Simulation summary

Compound; Symmetry; System; Theory; Remark; Result
V2N; P-31m; Zn migration by the interstitial mechanism; optB86b-vdW on r2SCAN geometries; not checked against measurements; "migration energy in the (001) plane 1.19 eV; migration energy for three-dimensional diffusion 2.47 eV; transition-state solution energy of Zn, highest saddle, vs. elemental bulk Zn 6.30 eV"
tantalum disilicide (TaSi2); P6222; interstitial gallium (Ga_i) diffusion; DFT-r2SCAN; not checked against measurements; "activation energy for migration in the [001] direction 0.69 eV; migration energy for three-dimensional diffusion 0.72 eV; transition-state solution energy of Ga, highest saddle, vs. elemental bulk Ga 5.06 eV; E_int − E_min, with E_int for the true interstitial and E_min for the lowest-energy form, on a host site 0.15 eV; activation energy for migration as a true interstitial, with no stop on a host atom's site 1.61 eV"
vanadium aluminium carbide (V2AlC); P63/mmc; interstitial tantalum (Ta_i) diffusion; DFT-r2SCAN; not checked against measurements; "migration energy in the (001) plane 1.86 eV; E_m (3D), upper bound 5.53 eV; transition-state solution energy of Ta, highest saddle, vs. elemental bulk Ta 6.02 eV"
tantalum metal (Ta); Im-3m; osmium diffusion via vacancies, occupying the Ta lattice site, associated with a missing Ta atom; DFT-r2SCAN; not checked against measurements; "migration energy for three-dimensional diffusion 2.32 eV; maximum saddle-point energy of the dopant-moving jumps, with the lowest dopant–vacancy pair as zero 2.32 eV; vacancy–solute binding energy, positive for attraction 0.29 eV"
trinickel silicide (Ni3Si); Pm-3m; aluminum diffusion via vacancies, occupying the Ni lattice site, associated with a missing Ni atom; optB86b-vdW on r2SCAN geometries; "not checked against measurements; an upper bound; activation energies built on it missed their lab check"; "migration energy for three-dimensional diffusion 0.96 eV; maximum saddle-point energy of the dopant-moving jumps, with the lowest dopant–vacancy pair as zero 0.71 eV"
Σ3 (112)[1-10] symmetric tilt grain-boundary diffusion of the substitutional Si–vacancy pair, vacancy on Al sites, in CsCl-type IrAl; -; -; DFT-r2SCAN; not checked against measurements; "migration barrier E_m, [1-10] direction 2.14 eV; migration barrier E_m, [11-1] direction 2.81 eV; lowest-direction migration energy relative to bulk -0.49 eV; migration barrier in the easiest direction minus the bulk's, plus the segregation energy -0.42 eV"
diffusion of the interstitial B along the (103)[010] symmetric tilt grain boundary in C11b MoSi2; -; -; DFT-r2SCAN; not checked against measurements; "migration barrier E_m, [010] direction 2.77 eV; migration barrier E_m, [-301] direction 2.83 eV; lowest-direction migration energy relative to bulk 0.61 eV; migration barrier in the easiest direction minus the bulk's, plus the segregation energy 0.10 eV"
diffusion of the pair of substitutional Sb and a vacancy on Si sites along the coincidence interface of tetragonal MoSi2(110) with N-terminated TiN(111); -; domain-matched at 4:9 surface unit cells, 0.1° twist, TiN carrying strains of 0.9% and 0.6%; DFT-r2SCAN; "this method missed its lab check; an idealized interface"; "migration barrier E_m, [-111] direction 2.36 eV; migration energy barrier for the in-plane direction perpendicular to [-111] 2.36 eV; lowest-direction migration energy relative to bulk 1.39 eV; migration barrier in the easiest direction minus the bulk's, plus the segregation energy -0.44 eV"
iridium dioxide (IrO2); P42/mnm; interstitial manganese (Mn_i) diffusion; optB86b-vdW on r2SCAN geometries; not checked against measurements; "activation energy for migration in the [001] direction 0.30 eV; migration energy for three-dimensional diffusion 1.87 eV; transition-state solution energy of Mn, highest saddle, vs. elemental bulk Mn 1.81 eV"
Ta4N5; I4/m; interstitial gallium (Ga_i) diffusion; DFT-r2SCAN; "not checked against measurements; a lower path may be missing"; "activation energy for migration in the [001] direction 3.88 eV; E_m (3D), upper bound 4.55 eV; transition-state solution energy of Ga, highest saddle, vs. elemental bulk Ga 7.00 eV"
diffusion of the interstitial C along the coincidence interface of RhAl(110) with O-terminated α-quartz SiO2(0001); -; matched at 10:6 surface cells, rotated by 0°, SiO2 strained by 0.9% and -1.1%; RPBE; "the same calculation in r2SCAN missed its lab check; an idealized interface; metastable, as the host can rebuild around the defect"; "migration barrier E_m, [001] direction 2.36 eV; migration barrier E_m, [1-10] direction 2.17 eV; lowest-direction migration energy relative to bulk 1.70 eV; migration barrier in the easiest direction minus the bulk's, plus the segregation energy -1.91 eV"
dititanium nitride (Ti2N); P42/mnm; rhodium diffusion via vacancies, occupying the Ti lattice site, associated with a missing Ti atom; DFT-r2SCAN; "not checked against measurements; activation energies built on it missed their lab check"; "migration energy for three-dimensional diffusion 2.33 eV; maximum saddle-point energy of the dopant-moving jumps, with the lowest dopant–vacancy pair as zero 2.04 eV"
niobium mononitride (NbN); P-6m2; interstitial silver (Ag_i) diffusion; RPBE on r2SCAN geometries; "not checked against measurements; a lower, disordered structure isn't counted"; "migration energy in the (001) plane 1.35 eV; migration energy for three-dimensional diffusion 2.08 eV; transition-state solution energy of Ag, highest saddle, vs. elemental bulk Ag 14.24 eV"
rhodium aluminide (RhAl); Pm-3m; indium diffusion via vacancies, occupying the Al lattice site, associated with a missing Al atom; RPBE on r2SCAN geometries; "not checked against measurements; activation energies built on it missed their lab check"; "migration energy for three-dimensional diffusion 1.94 eV; maximum saddle-point energy of the dopant-moving jumps, with the lowest dopant–vacancy pair as zero 1.94 eV"
copper (Cu); Fm-3m; lanthanum diffusion via vacancies, occupying the Cu lattice site, associated with a missing Cu atom; PBEsol on r2SCAN geometries; not checked against measurements; "migration energy for three-dimensional diffusion 1.30 eV; maximum saddle-point energy of the dopant-moving jumps, with the lowest dopant–vacancy pair as zero 1.30 eV; vacancy–solute binding energy, positive for attraction 1.34 eV"
ZrSiO4; I41/amd; Al migration by the interstitial mechanism, path: the lowest for long-range travel along one line, charge +3; DFT-PBEsol; not checked against measurements; "activation energy for migration 0.50 eV; volume of migration, defined as +∂E_m/∂p 2.4 Å3; biaxial strain sensitivity of the activation energy for migration, (001) plane, tension positive -78 meV/%; strain coefficient of the migration energy under uniaxial tension along [100] -37 meV/%"
molybdenum hemicarbide (Mo2C); Pbcn; interstitial tin (Sn_i) diffusion, setting with a shortest and b longest; RPBE on r2SCAN geometries; not checked against measurements; "activation energy for migration in the [001] direction 0.69 eV; migration energy for three-dimensional diffusion 1.89 eV; transition-state solution energy of Sn, highest saddle, vs. elemental bulk Sn 8.24 eV"
PtAl2; Fm-3m; Cd migration by the vacancy mechanism, on Al's site, paired with a vacancy of Al; DFT-r2SCAN; "not checked against measurements; activation energies built on it missed their lab check"; "migration energy for three-dimensional diffusion 1.00 eV; maximum saddle-point energy of the dopant-moving jumps, with the lowest dopant–vacancy pair as zero 0.56 eV"
diffusion of the pair of substitutional Zn and a vacancy on Ru sites along the Σ5 (310)[001] symmetric tilt grain boundary in CsCl-type RuAl; -; -; RPBE; "not checked against measurements; a path might leave an antisite behind"; "migration barrier E_m, [1-30] direction 4.14 eV; lowest-direction migration energy relative to bulk -0.57 eV; migration barrier in the easiest direction minus the bulk's, plus the segregation energy -1.98 eV"
diffusion of the pair of substitutional Cl and a vacancy on Si sites in bulk NiSi2; -; -; DFT-r2SCAN; this method missed its lab check; diffusion barrier 1.80 eV
dinickel silicide (Ni2Si); Pnma; niobium diffusion via vacancies, at a Ni lattice site with a paired Ni vacancy, cell axes ordered b < a < c; RPBE on r2SCAN geometries; "not checked against measurements; activation energies built on it missed their lab check"; "activation energy for migration in the [010] direction 1.63 eV; E_m (3D), upper bound 1.99 eV; maximum saddle-point energy of the dopant-moving jumps, with the lowest dopant–vacancy pair as zero 1.23 eV"
zirconium disilicide (ZrSi2); Cmcm; interstitial iron (Fe_i) diffusion, c < a < b setting; optB86b-vdW on r2SCAN geometries; not checked against measurements; "migration energy in the (010) plane 3.92 eV; E_m (3D), upper bound 5.08 eV; transition-state solution energy of Fe, highest saddle, vs. elemental bulk Fe 2.89 eV"
gallium(III) antimonide (GaSb); -; interstitial sodium (Na_i) diffusion, path: the lowest for long-range travel, charge +1; DFT-HSE06; not checked against measurements; "activation energy for migration 0.92 eV; volume of migration, defined as +∂E_m/∂p 6.2 Å3; biaxial strain sensitivity of the activation energy for migration, (001) plane, tension positive -24 meV/%; lowest (signed) strain coefficient of the migration energy among orientations, under uniaxial tension along [110] -33 meV/%; highest change in migration barrier per unit tensile strain over all orientations, uniaxial stress along [110] 10 meV/%"
niobium disilicide (NbSi2); P6222; indium diffusion via vacancies, occupying the Si lattice site, associated with a missing Si atom; RPBE on r2SCAN geometries; "not checked against measurements; activation energies built on it missed their lab check"; "activation energy for migration in the [001] direction 0.91 eV; E_m (3D), upper bound 1.00 eV; maximum saddle-point energy of the dopant-moving jumps, with the lowest dopant–vacancy pair as zero 0.48 eV"